Nb2VSb in P42/mmc was studied in r2SCAN, where its partial DOS of Nb 4d states at EF per eV and Nb atom equals 0.47, its partial DOS of V 3d states at EF per eV and V atom equals 0.69, its partial DOS of Sb 5s states at EF per eV and Sb atom equals 0.010 and its partial DOS of Sb 5p states at EF per eV and Sb atom equals 0.040.
Mg2NiZn2 in C2/c was studied in r2SCAN, where its partial DOS of Ni 3d states at EF per eV and Ni atom equals 0.42 and its partial DOS of Zn 3d states at EF per eV and Zn atom equals 0.007.
Within r2SCAN, TiZn5 in Immm is found to have a partial DOS of Ti 3d states at EF per eV and Ti atom of 1.79 and a partial DOS of Zn 3d states at EF per eV and Zn atom of 0.012.
Within r2SCAN, BaCo2B2 in I4/mmm is found to have a partial DOS of Ba 5d states at EF per eV and Ba atom of 0.37, a partial DOS of Co 3d states at EF per eV and Co atom of 0.44 and a partial DOS of B 2p states at EF per eV and B atom of 0.16.
Within r2SCAN, TaPd4Cu in C2/m is found to have a partial DOS of Ta 5d states at EF per eV and Ta atom of 0.82, a partial DOS of Pd 4d states at EF per eV and Pd atom of 0.21 and a partial DOS of Cu 3d states at EF per eV and Cu atom of 0.13.
Within r2SCAN, VCrGaC in P-3m1 is found to have a partial DOS of V 3d states at EF per eV and V atom of 0.98, a partial DOS of Cr 3d states at EF per eV and Cr atom of 0.77, a partial DOS of Ga 4s states at EF per eV and Ga atom of 0.013, a partial DOS of Ga 4p states at EF per eV and Ga atom of 0.13 and a partial DOS of C 2p states at EF per eV and C atom of 0.090.
Sc2CoAuGa4 in Amm2 was studied in r2SCAN, where its partial DOS of Sc 3d states at EF per eV and Sc atom equals 0.57, its partial DOS of Co 3d states at EF per eV and Co atom equals 0.87, its partial DOS of Au 5d states at EF per eV and Au atom equals 0.062, its partial DOS of Ga 4s states at EF per eV and Ga atom equals 0.018 and its partial DOS of Ga 4p states at EF per eV and Ga atom equals 0.20.
Within r2SCAN, La2NiCu3Sn4 in P-4m2 is found to have a partial DOS of La 5d states at EF per eV and La atom of 0.63, a partial DOS of La 4f states at EF per eV and La atom of 0.10, a partial DOS of Ni 3d states at EF per eV and Ni atom of 0.78, a partial DOS of Cu 3d states at EF per eV and Cu atom of 0.11, a partial DOS of Sn 5s states at EF per eV and Sn atom of 0.061 and a partial DOS of Sn 5p states at EF per eV and Sn atom of 0.37.
Sr2Au7Zn in P-4m2 was studied in r2SCAN, where its partial DOS of Sr 4d states at EF per eV and Sr atom equals 0.55, its partial DOS of Au 5d states at EF per eV and Au atom equals 0.12 and its partial DOS of Zn 3d states at EF per eV and Zn atom equals 0.008.
Cu2As2Se5 in C2/m was studied in r2SCAN+rVV10, where its partial DOS of Cu 3d states at EF per eV and Cu atom equals 0.32, its partial DOS of As 4s states at EF per eV and As atom equals 0.008, its partial DOS of As 4p states at EF per eV and As atom equals 0.063 and its partial DOS of Se 4p states at EF per eV and Se atom equals 0.43.
TiTaCr in Imma was studied in r2SCAN, where its partial DOS of Ti 3d states at EF per eV and Ti atom equals 1.42, its partial DOS of Ta 5d states at EF per eV and Ta atom equals 0.68 and its partial DOS of Cr 3d states at EF per eV and Cr atom equals 1.10.
Within r2SCAN+rVV10, Y6SnAs2Te3 in C2/m is found to have a partial DOS of Y 4d states at EF per eV and Y atom of 0.55, a partial DOS of Sn 5s states at EF per eV and Sn atom of 0.004, a partial DOS of Sn 5p states at EF per eV and Sn atom of 0.16, a partial DOS of As 4s states at EF per eV and As atom of 0.003, a partial DOS of As 4p states at EF per eV and As atom of 0.056 and a partial DOS of Te 5s states at EF per eV and Te atom of 0.003.
BaMg9Al2 in I41/amd was studied in r2SCAN, where its partial DOS of Ba 5d states at EF per eV and Ba atom equals 1.09 and its partial DOS of Al 3p states at EF per eV and Al atom equals 0.33.
Pt2AgZn2 in P4/mbm was studied in r2SCAN, where its partial DOS of Pt 5d states at EF per eV and Pt atom equals 0.17, its partial DOS of Ag 4d states at EF per eV and Ag atom equals 0.032 and its partial DOS of Zn 3d states at EF per eV and Zn atom equals 0.009.
SrMg2Au4Al in R-3m was studied in r2SCAN, where its partial DOS of Sr 4d states at EF per eV and Sr atom equals 0.83, its partial DOS of Au 5d states at EF per eV and Au atom equals 0.080 and its partial DOS of Al 3p states at EF per eV and Al atom equals 0.62.
Within r2SCAN, Rh2Te in Pnma is found to have a partial DOS of Rh 4d states at EF per eV and Rh atom of 0.29, a partial DOS of Te 5s states at EF per eV and Te atom of 0.021 and a partial DOS of Te 5p states at EF per eV and Te atom of 0.15.
Within r2SCAN, LaOs2Si2 in I4/mmm is found to have a partial DOS of La 5d states at EF per eV and La atom of 0.46, a partial DOS of La 4f states at EF per eV and La atom of 0.067, a partial DOS of Os 5d states at EF per eV and Os atom of 0.49 and a partial DOS of Si 3p states at EF per eV and Si atom of 0.17.
Eu5Sn3H in I4/mcm was studied in r2SCAN, where its partial DOS of Eu 5d states at EF per eV and Eu atom equals 0.33, its partial DOS of Eu 4f states at EF per eV and Eu atom equals 1.32, its partial DOS of Sn 5s states at EF per eV and Sn atom equals 0.005, its partial DOS of Sn 5p states at EF per eV and Sn atom equals 0.61 and its partial DOS of H 1s states at EF per eV and H atom equals 0.010.
CoBiAs in P21/c was studied in r2SCAN, where its partial DOS of Co 3d states at EF per eV and Co atom equals 0.14, its partial DOS of Bi 6s states at EF per eV and Bi atom equals 0.010, its partial DOS of Bi 6p states at EF per eV and Bi atom equals 0.067, its partial DOS of As 4s states at EF per eV and As atom equals 0.013 and its partial DOS of As 4p states at EF per eV and As atom equals 0.067.
La5Si4 in P41212 was studied in r2SCAN, where its partial DOS of La 5d states at EF per eV and La atom equals 0.96, its partial DOS of La 4f states at EF per eV and La atom equals 0.075 and its partial DOS of Si 3p states at EF per eV and Si atom equals 0.18.
Within r2SCAN, orthorhombic triiron boride in Pnma is found to have a partial DOS of Fe 3d states at EF per eV and Fe atom of 0.45 and a partial DOS of B 2p states at EF per eV and B atom of 0.19.
Within r2SCAN, CaAu11Ga in C2/m is found to have a partial DOS of Ca 3d states at EF per eV and Ca atom of 0.23, a partial DOS of Au 5d states at EF per eV and Au atom of 0.077, a partial DOS of Ga 4s states at EF per eV and Ga atom of 0.090 and a partial DOS of Ga 4p states at EF per eV and Ga atom of 0.41.
Zr2Zn2Ga in Cmmm was studied in r2SCAN, where its partial DOS of Zr 4d states at EF per eV and Zr atom equals 0.80, its partial DOS of Zn 3d states at EF per eV and Zn atom equals 0.017, its partial DOS of Ga 4s states at EF per eV and Ga atom equals 0.009 and its partial DOS of Ga 4p states at EF per eV and Ga atom equals 0.19.
Within r2SCAN, Au5SnSb2 in P21/m is found to have a partial DOS of Au 5d states at EF per eV and Au atom of 0.10, a partial DOS of Sn 5s states at EF per eV and Sn atom of 0.071, a partial DOS of Sn 5p states at EF per eV and Sn atom of 0.51, a partial DOS of Sb 5s states at EF per eV and Sb atom of 0.050 and a partial DOS of Sb 5p states at EF per eV and Sb atom of 0.50.
Within r2SCAN, Sr5Al2Bi in I4/mcm is found to have a partial DOS of Sr 4d states at EF per eV and Sr atom of 0.35, a partial DOS of Al 3p states at EF per eV and Al atom of 0.54, a partial DOS of Bi 6s states at EF per eV and Bi atom of 0.003 and a partial DOS of Bi 6p states at EF per eV and Bi atom of 0.070.
Within r2SCAN, LaScPd2 in P4/mmm is found to have a partial DOS of La 5d states at EF per eV and La atom of 1.43, a partial DOS of La 4f states at EF per eV and La atom of 0.16, a partial DOS of Sc 3d states at EF per eV and Sc atom of 0.90 and a partial DOS of Pd 4d states at EF per eV and Pd atom of 0.19.
HfTi2AlC in P4/mmm was studied in r2SCAN, where its partial DOS of Hf 5d states at EF per eV and Hf atom equals 0.79, its partial DOS of Ti 3d states at EF per eV and Ti atom equals 1.13, its partial DOS of Al 3p states at EF per eV and Al atom equals 0.068 and its partial DOS of C 2p states at EF per eV and C atom equals 0.063.
Within r2SCAN, MgIn4 in P4/mmm is found to have a partial DOS of In 5s states at EF per eV and In atom of 0.13 and a partial DOS of In 5p states at EF per eV and In atom of 0.30.
TiNb2Sn in P42/mmc was studied in r2SCAN, where its partial DOS of Ti 3d states at EF per eV and Ti atom equals 1.35, its partial DOS of Nb 4d states at EF per eV and Nb atom equals 1.32, its partial DOS of Sn 5s states at EF per eV and Sn atom equals 0.026 and its partial DOS of Sn 5p states at EF per eV and Sn atom equals 0.25.
Ti3Mo2Ir in Cmmm was studied in r2SCAN, where its partial DOS of Ti 3d states at EF per eV and Ti atom equals 0.67, its partial DOS of Mo 4d states at EF per eV and Mo atom equals 0.98 and its partial DOS of Ir 5d states at EF per eV and Ir atom equals 0.21.
Within r2SCAN+rVV10, La3C2Br3 in C2221 is found to have a partial DOS of La 5d states at EF per eV and La atom of 0.22, a partial DOS of La 4f states at EF per eV and La atom of 0.041, a partial DOS of C 2p states at EF per eV and C atom of 0.048 and a partial DOS of Br 4p states at EF per eV and Br atom of 0.009.
Within r2SCAN, Y2Pd4InAl in P-3m1 is found to have a partial DOS of Y 4d states at EF per eV and Y atom of 0.69, a partial DOS of Pd 4d states at EF per eV and Pd atom of 0.16, a partial DOS of In 5s states at EF per eV and In atom of 0.051, a partial DOS of In 5p states at EF per eV and In atom of 0.78 and a partial DOS of Al 3p states at EF per eV and Al atom of 0.77.